Computed values

LDA predicts that barium lead strontium oxide (BaPb2SrO4) in P4/mmm has an E_f of -2.28 eV/atom.
MACE-MPA-0 (machine-learned potential) predicts that Cd2Si2PSb2As in C2 has an E_f of -0.03 eV/atom.